{"formula": "MgIn2Se2Te2", "sg": "C2", "xc": "PBE0-1/3", "V/N [A^3/atom]": 32}
{"formula": "Nb₈Ni₃Pt", "sg": "No. 107", "xc": "MACE-MPA-0 (machine-learned potential)", "V/N [A^3/atom]": 16}